Simulation summary

compound & space group & case & theory & remark & result \\
\hline
MoSi₂ (moly disilicide) & - & step along [1-11] on the (110) surface, C11b structure, unreconstructed, one layer high, from the vicinal (3 2 -1) surface with terraces 9.8 Å wide, second lowest-energy edge termination in PBEsol at midway chemical potentials, whose least coordinated atom is Si with 5 neighbours, with 1 more Si atom per period than the crystal and its terraces would have & DFT-PBEsol & - & drop in ledge energy per repeat length on geometry optimization 103 meV; number of extra broken bonds per step period relative to the terraces (3.13 Å cutoff) 4; step-edge repeat length 4.52 angstrom; step height 2.26 angstrom \\
wurtzite AlN with 25% Mg and 25% Si on the cation sublattice & - & stress-free, one quasi-random Al24Mg12Si12N48 cell, uniform polarization reversal through the layered hexagonal structure & DFT (LDA) & the same calculation in r2SCAN+rVV10 missed its lab check; real films switch at far lower fields & ideal coercive field from the steepest point of the switching energy profile, forward 31.2 MV/cm; intrinsic Ec from the steepest slope of the path (backward) 29.3 MV/cm \\
hydroxylated α-cristobalite SiO₂(101) with 4.9 single silanols per nm², after adsorption of 3.7 HCl per nm² & - & 1.63 nm² cell & r2SCAN+rVV10 & from a provisional projection & ICOHP(H-O), mean for added H bonded to 1 O -8.34 eV; avg. H-O bond order from ICOBI, added H on 1 O 0.63 \\
V5SiB2 & I4/mcm & r2SCAN structure & DFT-PBEsol & - & ρ₀λ product along a (constant mean free path approximation) 17.4 ×10⁻¹⁶ Ω m²; ρ₀λ product along c (constant mean free path approximation) 16.0 ×10⁻¹⁶ Ω m²; resistivity scaling figure of merit ρλ (constant-λ approximation, from orientation-averaged σ) 16.9 ×10⁻¹⁶ Ω m² \\
reaction Ir(cod)(Cp)* + O* → Ir(cod)* + cyclo[CH(O)CHCHCHCH]* on Ir(211) & - & cod: 1,5-cyclooctadiene & RPBE//rev-vdW-DF2 & the path may rise further; a much lower path may exist; only an estimate, as no saddle converged & activation energy Ea (reference: reactants adsorbed separately) 1.00 eV \\
an N dangling bond (backed by two Si) with Se in place of the N near the interface of nitrided SiO2 on Si(001) & - & 2.0 Å into the amorphous SiO2 from interface 2 & HISS & one site in one model; not checked against measurements & passivation reaction energy (negative if exothermic) exchanging atoms with trigonal Se and N2 molecules (Fermi level at mid-gap of Si) -0.10 eV \\
bare RuAl(110) & - & F atom (bonded to Al and Ru of the surface) of reacted HF (split into F (on Al and Ru) and H (on Ru)), coverage 1.00 per nm² & r2SCAN ΔSCF on r2SCAN+rVV10 geometries & its lab check passed, but had no case like this; other products may be lower & binding energy Eb of the fluorine 1s level with respect to the Fermi energy after calibration to one experimental line 684.25 eV \\
BBB adsorbed on Al/Ni-terminated NiAl(110) & - & - & rev-vdW-DF2 & this method missed its lab check & ΔE_form (ref. BH₃(g) and H₂(g)) -1.22 eV \\